Computed values

r2SCAN+rVV10 run on an S vacancy near the interface of amorphous HfO2 on monolayer WS2, 1.5 Å into the monolayer WS2 from interface 2, at a site bonded to 3 W (remark: one site in one model; the same calculation in HSE06 missed its lab check) finished: transition level above valence band of monolayer WS2 (0/-1) = 1.35 eV